Computed values

Q: What does a learned potential, on a structure that the potential relaxed and DFT didn't give for Nd6Mg23 (space group Fm-3m)?
A: The equilibrium volume V0 from ML force field relaxation only (no DFT relaxation) is 25.38 Å^3/atom, the E_f (MLIP energy and geometry, not DFT-relaxed) is -0.056 eV atom⁻¹ and the MLP-predicted formation energy with respect to competing phases for a structure relaxed by the MLP only, without DFT is 35 meV atom⁻¹.

Q: What does a learned potential, on a structure that the potential relaxed and DFT didn't give for ScZr4Te4 (space group I4/m)?
A: The equilibrium volume V0 from ML force field relaxation only (no DFT relaxation) is 24.60 Å^3/atom, the E_f (MLIP energy and geometry, not DFT-relaxed) is -0.942 eV atom⁻¹ and the MLP-predicted formation energy with respect to competing phases for a structure relaxed by the MLP only, without DFT is 85 meV atom⁻¹.

Task: estimate the a learned potential, on a structure that the potential relaxed and DFT didn't result for Ca3Pd13Si2 (space group P4/mmm).
Answer: equilibrium volume V0 from ML force field relaxation only (no DFT relaxation) 16.10 Å^3/atom, E_f (MLIP energy and geometry, not DFT-relaxed) -0.599 eV atom⁻¹ and MLP-predicted formation energy with respect to competing phases for a structure relaxed by the MLP only, without DFT 52 meV atom⁻¹

Task: estimate the a learned potential, on a structure that the potential relaxed and DFT didn't result for NaCa2BO4 (space group Pmmn).
Answer: equilibrium volume V0 from ML force field relaxation only (no DFT relaxation) 12.60 Å^3/atom, E_f (MLIP energy and geometry, not DFT-relaxed) -2.887 eV atom⁻¹ and MLP-predicted formation energy with respect to competing phases for a structure relaxed by the MLP only, without DFT 94 meV atom⁻¹

Task: estimate the a learned potential, on a structure that the potential relaxed and DFT didn't result for Ti2TlN (space group P-3m1).
Answer: equilibrium volume V0 from ML force field relaxation only (no DFT relaxation) 14.90 Å^3/atom, E_f (MLIP energy and geometry, not DFT-relaxed) -0.890 eV atom⁻¹ and MLP-predicted formation energy with respect to competing phases for a structure relaxed by the MLP only, without DFT 155 meV atom⁻¹

Task: estimate the a learned potential, on a structure that the potential relaxed and DFT didn't result for InVI3 (space group R-3).
Answer: equilibrium volume V0 from ML force field relaxation only (no DFT relaxation) 36.56 Å^3/atom, E_f (MLIP energy and geometry, not DFT-relaxed) -0.581 eV atom⁻¹ and MLP-predicted formation energy with respect to competing phases for a structure relaxed by the MLP only, without DFT 76 meV atom⁻¹

Q: What does a learned potential, on a structure that the potential relaxed and DFT didn't give for LaY3Be2Si2N8 (space group P-4)?
A: The equilibrium volume V0 from ML force field relaxation only (no DFT relaxation) is 11.66 Å^3/atom, the E_f (MLIP energy and geometry, not DFT-relaxed) is -1.308 eV atom⁻¹ and the MLP-predicted formation energy with respect to competing phases for a structure relaxed by the MLP only, without DFT is 302 meV atom⁻¹.

Task: estimate the a learned potential, on a structure that the potential relaxed and DFT didn't result for Hf16Ni31InAl16 (space group I-43m).
Answer: equilibrium volume V0 from ML force field relaxation only (no DFT relaxation) 14.05 Å^3/atom, E_f (MLIP energy and geometry, not DFT-relaxed) -0.604 eV atom⁻¹ and MLP-predicted formation energy with respect to competing phases for a structure relaxed by the MLP only, without DFT 41 meV atom⁻¹

Q: What does a learned potential, on a structure that the potential relaxed and DFT didn't give for Cu3Pb (space group P4/nmm)?
A: The equilibrium volume V0 from ML force field relaxation only (no DFT relaxation) is 16.36 Å^3/atom, the E_f (MLIP energy and geometry, not DFT-relaxed) is 0.113 eV atom⁻¹ and the MLP-predicted formation energy with respect to competing phases for a structure relaxed by the MLP only, without DFT is 113 meV atom⁻¹.

Task: estimate the a learned potential, on a structure that the potential relaxed and DFT didn't result for TlCa2VRe2O12 (space group C2/c).
Answer: equilibrium volume V0 from ML force field relaxation only (no DFT relaxation) 13.81 Å^3/atom, E_f (MLIP energy and geometry, not DFT-relaxed) -2.214 eV atom⁻¹ and MLP-predicted formation energy with respect to competing phases for a structure relaxed by the MLP only, without DFT 8 meV atom⁻¹

Task: estimate the a learned potential, on a structure that the potential relaxed and DFT didn't result for ZrNi2P2 (space group I4/mmm).
Answer: equilibrium volume V0 from ML force field relaxation only (no DFT relaxation) 12.82 Å^3/atom, E_f (MLIP energy and geometry, not DFT-relaxed) -0.915 eV atom⁻¹ and MLP-predicted formation energy with respect to competing phases for a structure relaxed by the MLP only, without DFT 95 meV atom⁻¹

Q: What does a learned potential, on a structure that the potential relaxed and DFT didn't give for CsNb8MoSn6Sb5 (space group Cmmm)?
A: The equilibrium volume V0 from ML force field relaxation only (no DFT relaxation) is 25.12 Å^3/atom, the E_f (MLIP energy and geometry, not DFT-relaxed) is -0.232 eV atom⁻¹ and the MLP-predicted formation energy with respect to competing phases for a structure relaxed by the MLP only, without DFT is 83 meV atom⁻¹.

Task: estimate the a learned potential, on a structure that the potential relaxed and DFT didn't result for NbV3O10 (space group P2_1).
Answer: equilibrium volume V0 from ML force field relaxation only (no DFT relaxation) 15.26 Å^3/atom, E_f (MLIP energy and geometry, not DFT-relaxed) -2.410 eV atom⁻¹ and MLP-predicted formation energy with respect to competing phases for a structure relaxed by the MLP only, without DFT 50 meV atom⁻¹

Q: What does a learned potential, on a structure that the potential relaxed and DFT didn't give for ScTi4Nb9Pt2B16 (space group Pmmm)?
A: The equilibrium volume V0 from ML force field relaxation only (no DFT relaxation) is 10.91 Å^3/atom, the E_f (MLIP energy and geometry, not DFT-relaxed) is -0.899 eV atom⁻¹ and the MLP-predicted formation energy with respect to competing phases for a structure relaxed by the MLP only, without DFT is 45 meV atom⁻¹.

Q: What does a learned potential, on a structure that the potential relaxed and DFT didn't give for Ni5CuTe2 (space group I4/mmm)?
A: The equilibrium volume V0 from ML force field relaxation only (no DFT relaxation) is 15.69 Å^3/atom, the E_f (MLIP energy and geometry, not DFT-relaxed) is -0.084 eV atom⁻¹ and the MLP-predicted formation energy with respect to competing phases for a structure relaxed by the MLP only, without DFT is 67 meV atom⁻¹.

Task: estimate the a learned potential, on a structure that the potential relaxed and DFT didn't result for W4Si8N16F (space group P-6m2).
Answer: equilibrium volume V0 from ML force field relaxation only (no DFT relaxation) 10.51 Å^3/atom, E_f (MLIP energy and geometry, not DFT-relaxed) -1.038 eV atom⁻¹ and MLP-predicted formation energy with respect to competing phases for a structure relaxed by the MLP only, without DFT 70 meV atom⁻¹

Q: What does a learned potential, on a structure that the potential relaxed and DFT didn't give for BaTcO3 (space group P6_3/mmc)?
A: The equilibrium volume V0 from ML force field relaxation only (no DFT relaxation) is 14.45 Å^3/atom, the E_f (MLIP energy and geometry, not DFT-relaxed) is -2.230 eV atom⁻¹ and the MLP-predicted formation energy with respect to competing phases for a structure relaxed by the MLP only, without DFT is 106 meV atom⁻¹.

Task: estimate the a learned potential, on a structure that the potential relaxed and DFT didn't result for BeSi4O9 (space group C2).
Answer: equilibrium volume V0 from ML force field relaxation only (no DFT relaxation) 12.85 Å^3/atom and MLP-predicted formation energy with respect to competing phases for a structure relaxed by the MLP only, without DFT 35 meV atom⁻¹

Task: estimate the a learned potential, on a structure that the potential relaxed and DFT didn't result for BaTi26Tc27 (space group Pm-3m).
Answer: equilibrium volume V0 from ML force field relaxation only (no DFT relaxation) 14.94 Å^3/atom, E_f (MLIP energy and geometry, not DFT-relaxed) -0.344 eV atom⁻¹ and MLP-predicted formation energy with respect to competing phases for a structure relaxed by the MLP only, without DFT 98 meV atom⁻¹

Q: What does a learned potential, on a structure that the potential relaxed and DFT didn't give for Y3Al3Mo2O12 (space group Ia-3d)?
A: The equilibrium volume V0 from ML force field relaxation only (no DFT relaxation) is 11.62 Å^3/atom, the E_f (MLIP energy and geometry, not DFT-relaxed) is -3.224 eV atom⁻¹ and the MLP-predicted formation energy with respect to competing phases for a structure relaxed by the MLP only, without DFT is 98 meV atom⁻¹.

Task: estimate the a learned potential, on a structure that the potential relaxed and DFT didn't result for Ta19C20 (space group P4/m).
Answer: equilibrium volume V0 from ML force field relaxation only (no DFT relaxation) 11.21 Å^3/atom, E_f (MLIP energy and geometry, not DFT-relaxed) -0.649 eV atom⁻¹ and MLP-predicted formation energy with respect to competing phases for a structure relaxed by the MLP only, without DFT 69 meV atom⁻¹

Q: What does a learned potential, on a structure that the potential relaxed and DFT didn't give for LuNbNi6 (space group P-6m2)?
A: The equilibrium volume V0 from ML force field relaxation only (no DFT relaxation) is 12.69 Å^3/atom, the E_f (MLIP energy and geometry, not DFT-relaxed) is -0.324 eV atom⁻¹ and the MLP-predicted formation energy with respect to competing phases for a structure relaxed by the MLP only, without DFT is 41 meV atom⁻¹.

Task: estimate the a learned potential, on a structure that the potential relaxed and DFT didn't result for La4Cu2Ga2Si2BrF (space group R3m).
Answer: equilibrium volume V0 from ML force field relaxation only (no DFT relaxation) 22.67 Å^3/atom, E_f (MLIP energy and geometry, not DFT-relaxed) -1.260 eV atom⁻¹ and MLP-predicted formation energy with respect to competing phases for a structure relaxed by the MLP only, without DFT 37 meV atom⁻¹

Task: estimate the a learned potential, on a structure that the potential relaxed and DFT didn't result for K5Mo3O12H (space group P-1).
Answer: equilibrium volume V0 from ML force field relaxation only (no DFT relaxation) 16.73 Å^3/atom, E_f (MLIP energy and geometry, not DFT-relaxed) -2.105 eV atom⁻¹ and MLP-predicted formation energy with respect to competing phases for a structure relaxed by the MLP only, without DFT 33 meV atom⁻¹

Q: What does a learned potential, on a structure that the potential relaxed and DFT didn't give for FeAlB6 (space group Pmmn)?
A: The equilibrium volume V0 from ML force field relaxation only (no DFT relaxation) is 7.76 Å^3/atom, the E_f (MLIP energy and geometry, not DFT-relaxed) is -0.021 eV atom⁻¹ and the MLP-predicted formation energy with respect to competing phases for a structure relaxed by the MLP only, without DFT is 100 meV atom⁻¹.

Task: estimate the a learned potential, on a structure that the potential relaxed and DFT didn't result for Sc2Hf2C2SBr (space group P-6m2).
Answer: equilibrium volume V0 from ML force field relaxation only (no DFT relaxation) 15.54 Å^3/atom, E_f (MLIP energy and geometry, not DFT-relaxed) -1.357 eV atom⁻¹ and MLP-predicted formation energy with respect to competing phases for a structure relaxed by the MLP only, without DFT 96 meV atom⁻¹

Q: What does a learned potential, on a structure that the potential relaxed and DFT didn't give for CsSc19C14 (space group I4/m)?
A: The equilibrium volume V0 from ML force field relaxation only (no DFT relaxation) is 15.74 Å^3/atom, the E_f (MLIP energy and geometry, not DFT-relaxed) is -0.505 eV atom⁻¹ and the MLP-predicted formation energy with respect to competing phases for a structure relaxed by the MLP only, without DFT is 118 meV atom⁻¹.

Task: estimate the a learned potential, on a structure that the potential relaxed and DFT didn't result for TaWCo2SiB (space group Pmc2_1).
Answer: equilibrium volume V0 from ML force field relaxation only (no DFT relaxation) 11.60 Å^3/atom, E_f (MLIP energy and geometry, not DFT-relaxed) -0.454 eV atom⁻¹ and MLP-predicted formation energy with respect to competing phases for a structure relaxed by the MLP only, without DFT 89 meV atom⁻¹

Q: What does a learned potential, on a structure that the potential relaxed and DFT didn't give for Mg5Al2O8 (space group P-3m1)?
A: The equilibrium volume V0 from ML force field relaxation only (no DFT relaxation) is 9.68 Å^3/atom, the E_f (MLIP energy and geometry, not DFT-relaxed) is -3.178 eV atom⁻¹ and the MLP-predicted formation energy with respect to competing phases for a structure relaxed by the MLP only, without DFT is 88 meV atom⁻¹.

Task: estimate the a learned potential, on a structure that the potential relaxed and DFT didn't result for Ta5PtB8 (space group P-6m2).
Answer: equilibrium volume V0 from ML force field relaxation only (no DFT relaxation) 10.19 Å^3/atom, E_f (MLIP energy and geometry, not DFT-relaxed) -0.692 eV atom⁻¹ and MLP-predicted formation energy with respect to competing phases for a structure relaxed by the MLP only, without DFT 59 meV atom⁻¹

Task: estimate the a learned potential, on a structure that the potential relaxed and DFT didn't result for MnFeGe (space group P-62m).
Answer: equilibrium volume V0 from ML force field relaxation only (no DFT relaxation) 13.10 Å^3/atom, E_f (MLIP energy and geometry, not DFT-relaxed) -0.161 eV atom⁻¹ and MLP-predicted formation energy with respect to competing phases for a structure relaxed by the MLP only, without DFT -16 meV atom⁻¹

Task: estimate the a learned potential, on a structure that the potential relaxed and DFT didn't result for LaPdGe3 (space group Pm-3n).
Answer: equilibrium volume V0 from ML force field relaxation only (no DFT relaxation) 19.75 Å^3/atom, E_f (MLIP energy and geometry, not DFT-relaxed) -0.563 eV atom⁻¹ and MLP-predicted formation energy with respect to competing phases for a structure relaxed by the MLP only, without DFT 163 meV atom⁻¹